Calculated properties

AuCuCs2Cl2Br4 (I4/mmm), (100) face, 11.2 Å film; hybrid DFT (HSE06); mean distance to the nearest neighbour 2.620 Å; distance between the film's outermost nuclei 11.27 Å; shortest distance between two atoms 2.127 Å
VIrGa (P-62m), (10-10) surface, 18.6 Å film; DFT (r2SCAN); mean distance to the nearest neighbour 2.534 Å; distance between the film's outermost nuclei 16.89 Å; shortest distance between two atoms 2.434 Å
AlRh2Ta, (110)-oriented film, about 10 Å thick, with Ga for the outermost Al; DFT-PBEsol; mean distance to the nearest neighbour 2.588 Å; height between the outermost atoms 8.577 Å; distance from a replaced site to the nearest atom of the rest of the film 2.633 Å
Ti2NAs (R3m), (11-20) face, 7.8 Å film; DFT (r2SCAN); mean distance to the nearest neighbour 2.131 Å; distance between the film's outermost nuclei 7.387 Å; shortest distance between two atoms 1.937 Å
MgCaBa3 (Cmcm), (001) face, 12.5 Å film; DFT (r2SCAN); mean distance to the nearest neighbour 3.752 Å; distance between the film's outermost nuclei 9.924 Å; shortest distance between two atoms 3.618 Å
TiPrGe (P4/nmm), (100) face, 8.0 Å film; DFT-PBEsol; mean distance to the nearest neighbour 2.706 Å; distance between the film's outermost nuclei 6.488 Å; shortest distance between two atoms 2.577 Å
Ir3Ni (I4/mmm), (100) surface, 7.5 Å film; DFT (r2SCAN); mean distance to the nearest neighbour 2.579 Å; distance between the film's outermost nuclei 5.520 Å; shortest distance between two atoms 2.537 Å
Al3CuY2 (Cm), (010) face, 11.1 Å film; DFT (r2SCAN); mean distance to the nearest neighbour 2.694 Å; distance between the film's outermost nuclei 9.146 Å; shortest distance between two atoms 2.458 Å
In2Au4MgCa (R-3m), (11-20) face, 9.5 Å film; DFT (r2SCAN); mean distance to the nearest neighbour 2.842 Å; distance between the film's outermost nuclei 7.514 Å; shortest distance between two atoms 2.707 Å
Sn2Pb3Se5 (R-3m), (11-20) face, 6.4 Å film; DFT (r2SCAN); mean distance to the nearest neighbour 2.763 Å; distance between the film's outermost nuclei 4.272 Å; shortest distance between two atoms 2.565 Å
In2Sc6O (Fm-3m), (111) face, 15.4 Å film; DFT (r2SCAN); mean distance to the nearest neighbour 2.430 Å; distance between the film's outermost nuclei 13.03 Å; shortest distance between two atoms 2.210 Å
FeYSi (P4/nmm), (100) face, 8.0 Å film; DFT-PBEsol; mean distance to the nearest neighbour 2.424 Å; distance between the film's outermost nuclei 6.074 Å; shortest distance between two atoms 2.274 Å
Ta4HfSi3 (I4/mcm), (101) face, 11.3 Å film; DFT (r2SCAN); mean distance to the nearest neighbour 2.602 Å; distance between the film's outermost nuclei 9.721 Å; shortest distance between two atoms 2.517 Å
Cu2Pt2Co (R3m), (11-20) face, 8.0 Å film; DFT-PBEsol; mean distance to the nearest neighbour 2.487 Å; distance between the film's outermost nuclei 6.670 Å; shortest distance between two atoms 2.305 Å
Ti2Al (P-62m), (10-10) surface, 8.7 Å film; DFT (r2SCAN); mean distance to the nearest neighbour 2.748 Å; distance between the film's outermost nuclei 7.263 Å; shortest distance between two atoms 2.712 Å
AgMgBaGe2 (I-4m2), (100) face, 6.8 Å film; DFT (r2SCAN); mean distance to the nearest neighbour 2.755 Å; distance between the film's outermost nuclei 4.856 Å; shortest distance between two atoms 2.449 Å
In2Al3N5 (C2), (100) surface, 10.9 Å film; hybrid DFT (HSE06); mean distance to the nearest neighbour 1.898 Å; distance between the film's outermost nuclei 10.64 Å; shortest distance between two atoms 1.764 Å
Pt2W (Immm), (010) face, 9.9 Å film; DFT (r2SCAN); mean distance to the nearest neighbour 2.703 Å; distance between the film's outermost nuclei 7.880 Å; shortest distance between two atoms 2.668 Å
CaLi2I4 (C2/m), (110) face, 17.3 Å film; hybrid DFT (HSE06); mean distance to the nearest neighbour 2.775 Å; distance between the film's outermost nuclei 16.92 Å; shortest distance between two atoms 2.623 Å
Ni3Pt4W2, (100)-oriented film, about 8 Å thick (on the ordered crystal's own axes), with Cu for the outermost Ni; DFT-PBEsol; mean distance to the nearest neighbour 2.515 Å; height between the outermost atoms 6.574 Å; distance from a replaced site to the nearest atom of the rest of the film 2.537 Å
Sr2ZnPBi (Cmc21), (110) surface, 8.5 Å film; DFT (r2SCAN); mean distance to the nearest neighbour 2.652 Å; distance between the film's outermost nuclei 8.280 Å; shortest distance between two atoms 2.327 Å
Zn4MgS3Te2 (R3m), (11-20) face, 8.0 Å film; hybrid DFT (HSE06); mean distance to the nearest neighbour 2.402 Å; distance between the film's outermost nuclei 7.370 Å; shortest distance between two atoms 2.259 Å
NiRhRu4 (P3m1), (11-20) face, 4.0 Å film; DFT (r2SCAN); mean distance to the nearest neighbour 2.431 Å; distance between the film's outermost nuclei 2.496 Å; shortest distance between two atoms 2.308 Å
Hf6AgSb2 (P-62m), (10-10) surface, 20.0 Å film; DFT (r2SCAN); mean distance to the nearest neighbour 2.855 Å; distance between the film's outermost nuclei 18.25 Å; shortest distance between two atoms 2.702 Å